- La$_{2}$AsS (P4/mmm): r2SCAN+rVV10 mean interband ε2 from 800 to 2500 nm 2.3
- La$_{3}$AuGeSe$_{7}$ (P6$_{3}$): r2SCAN+rVV10 shifted to the HSE06 gap refractive index at 589 nm (across c) 3.17, refractive index at 589 nm (along c) 3.06